Simulation summary

Crystal & System & Functional & Remark & Result \\
\hline
Ge(100)-(2×1):H with one H per dimer atom & etch step (*Ge)2(*GeH)GeH + N2O(g) → (*Ge)2GeH-O-*GeH + N2(g) (N2O inserting O into the Ge-Ge dimer bond), 1.28 nm² surface cell & RPBE//r²SCAN+rVV10 & r2SCAN+rVV10 missed its lab check on barriers; a lower path may exist & activation barrier relative to the adsorbed reactants 1.74 eV; transition-state energy relative to the separated reactants 1.82 eV; reverse barrier from the adsorbed products 4.21 eV; ΔE$_{overall}$ (maximum of later-state minus earlier-state energy, incl. desorption) 1.82 eV \\
hydroxylated monoclinic HfO$_2$(-111) with 2.3 terminal and 2.3 bridging OH/nm² & reaction Ni(CO)4 → Ni(CO)3* + CO (neutral ligand's displacement), 1.31 nm² surface cell & r²SCAN+rVV10 & not checked against measurements & activation barrier relative to the adsorbed state 1.10 eV; transition-state energy relative to the separated reactants 0.29 eV; reverse barrier from the adsorbed products 0.63 eV; ΔE‡_overall, largest rise from any state to a subsequent one, desorption step included 1.10 eV \\